Simulation summary

| Crystal | System | Theory | Bader charge of the reacting As atom at the transition state [e] | Bader charge of the reacting Ga atom at the transition state [e] | Bader charge of the reacting H atom at the transition state [e] | Bader charge of the reacting Cl atom at the transition state [e] |
|---|---|---|---|---|---|---|
| otherwise adsorbate-free GaAs(110) surface | reaction Cl* + H* → HCl(g) (recombinative desorption) at two bonded surface atoms (Ga-Cl and As-H), 1.35 nm² cell | r2SCAN+rVV10 | -0.67 | 0.85 | 0.20 | -0.51 |